Calculated properties

A neutral selenium vacancy defect (VSe) in tetragonal GaLiSe4Zn2 in I-42m (40-atom simulation cell, with respect to the elemental phases) was studied in HSE06 (remark: doubtful: it includes the strain energy of another functional's geometry), where its formation energy equals 3.20 eV.

orthorhombic HgS4SeZn4 in Imm2 was studied in PBEsol (remark: without LO-TO splitting), where its maximum zone-center phonon frequency (no LO-TO splitting) equals 315 1/cm.

Within SCAN+rVV10, a (10-10) slab of trigonal Pb2S2SnTe in P-3m1 (14.8 Å thick) is found to have an ionization potential (IP) of 5.18 eV.

Within r2SCAN, O substituting for Cl in Fr2AgInCl6 in Fm-3m (1 in 24) is found to have an energy of substitution of 2.51 eV.

trigonal Bi2O3 in P31c was studied in BLYP+D3(BJ) (remark: doubtful: it includes the strain energy of another functional's geometry), where its formation enthalpy equals -1.26 eV/atom. Experiment gives Bi2O3 (P21/c) a formation enthalpy of -578.2 kJ/mol (298 K).

Within LDA, a neutral scandium antisite on the vanadium site (Sc_V) in hexagonal B6ScV2 in P6/mmm (periodic cell with 27 atoms) is found to have a density of states within about 0.4 eV of the Fermi energy of 0.250 states/eV per atom.

Within HSE06, substitutional phosphorus on the nitrogen site (PN) in trigonal NScZr in P3m1 (1-in-9 replacement) is found to have an energy of substitution of 1.51 eV.

κ-AlCCo3 in Pm-3m was studied in LDA, where its density of states within about 0.4 eV of the Fermi energy equals 0.722 states/eV per atom.

Within r²SCAN-L, Ca2Nb3O8 in C2/m (remark: doubtful: a missing or small moment may come from starting with too little spin, or none) is found to have a density of states within about 0.4 eV of the Fermi energy of 0.298 states/eV per atom.

monoclinic NbRh in P2/m was studied in r2SCAN, where its density of states within about 0.4 eV of the Fermi energy equals 0.924 states/eV per atom.

Within HSE06, a (010) slab of monoclinic Cl6LaRb3 in C2/m (16.0 Å thick) is found to have a mean nearest-neighbour distance of 2.919 Å, a film thickness (nucleus to nucleus) of 15.07 Å and a shortest nearest-neighbor distance of 2.698 Å.

Within PBEsol, trigonal C4Mo2SiZr in P3m1 is found to have a lowest zone-center optical phonon frequency (negative if imaginary) of 83.32 1/cm.

Within r2SCAN, substitutional copper on the cobalt site (CuCo) in monoclinic C2Ca2CoN2 in C2/c (1-in-4 replacement) is found to have a unit cell dimension a of 10.99 Å, a lattice constant b of 7.297 Å, a c-axis lattice parameter of 4.934 Å, an average distance from the dopant site to its 4 nearest neighbors of 2.048 Å and a volume change per atom of 0.950 %.

A (0001)-oriented film of Au3Cu (~12 Å slab cut parallel to the {0001} planes of the hexagonal parent structure) was studied in vdW-DF3-opt2, where its workfunction equals 5.46 eV.

Within PBEsol, a neutral oxygen vacancy defect (VO) in cubic Ba2O6RuSc in Fm-3m (periodic cell with 30 atoms) (remark: not the ground state) is found to have a density of states within about 0.4 eV of the Fermi energy of 0.281 states/eV per atom, a spin polarisation near the Fermi level of -29.90 %, a total magnetic moment per cell of 8.991 μ_B and a maximum site-projected spin moment of 1.781 μ_B.

orthorhombic CaHNSr in Imma was studied in HSE06 (remark: doubtful), where its hole effective mass mh* harmonically averaged over directions equals 2.865 m_e.

Within PET-OMAD-S (machine-learned potential), a (11-20) slab of rhombohedral TiW6 in R-3 (17.6 Å thick) is found to have an E_surf of 3.66 J m⁻².

rhombohedral HSe2V in R3m was studied in PET-OMAD-S+D3(BJ) (machine-learned potential), where its formation enthalpy equals -0.58 eV/atom.

Within r²SCAN+SOC, neutral interstitial nitrogen (N_i) in monoclinic AlAu3Pd in C2/m (30-atom simulation cell, with respect to the elemental phases) is found to have a formation energy of 1.65 eV.

Within PBEsol, a (110)-oriented film of AuMgSb (about 11 Å thick, orientation given in the ordered crystal's axes, with zinc in place of the outermost magnesium) is found to have a workfunction of 4.40 eV.

Pd substituting for Au in Y2Au in Pnma (1 in 8) was studied in PBEsol, where its density of states within about 0.4 eV of the Fermi energy equals 0.882 states/eV per atom.

A (010) slab of orthorhombic Ca2Se4Sn in Pbam (17.5 Å thick) was studied in r²SCAN+SOC, where its EA equals 4.59 eV.

Ge substituting for Sb (site 3 of 3) in InGa4As2Sb3 in R3m (1 in 9) was studied in SOGGA11 (remark: doubtful: it includes the strain energy of another functional's geometry), where its energy of substitution equals 0.18 eV.

Within PBEsol, substitutional platinum on the palladium site (PtPd) in tetragonal Ca2Pd2Sr in P4/mbm (1-in-12 replacement) is found to have an energy of substitution of -0.53 eV.

A neutral sulfur vacancy defect (VS) in trigonal Pb6S2Se3Te in P-3m1 (36-atom simulation cell, with respect to the elemental phases) was studied in r2SCAN, where its formation energy equals 2.42 eV.

Within LDA, a (11-20) slab of rhombohedral Co2YZn in R3m (8.0 Å thick) is found to have a workfunction of 4.26 eV.

Within r2SCAN, a neutral O vacancy (site 4 of 4) in YTiSi2O7 in C2 (33-atom cell) is found to have a total magnetic moment per cell of 3 μ_B and a maximum site-projected spin moment of 0.772 μ_B.

Within LDA, a (11-20) slab of trigonal Cl6CrRbV in P312 (9.3 Å thick) is found to have an ionization potential (IP) of 4.92 eV.

Within PBEsol+D3(BJ), monoclinic Ca4SeSr2Te5 in C2/m is found to have a calculated energy gap of 1.54 eV.

Within r2SCAN, Sb substituting for Ge in Pd3PtGe2 in C2/c (1 in 8) is found to have an energy of substitution of 0.55 eV.

Pb substituting for In (site 4 of 4) in AuAgIn in P3m1 (1 in 16) was studied in LDA (remark: doubtful: it includes the strain energy of another functional's geometry), where its energy of substitution equals 0.85 eV.

tetragonal Ge4Hf4NbV in P4/m was studied in mBEEF, where its density of states within about 0.4 eV of the Fermi energy equals 0.528 states/eV per atom and its mixing enthalpy with respect to P4/mbm Hf2NbGe2 and P4/mbm Hf2VGe2 equals 3.544 meV/atom.